We ran PET-OMat-S (machine-learned potential) on rhombohedral TiNbMoC₂ (space group R3m) and found that its average volume per atom is 12 A^3/atom.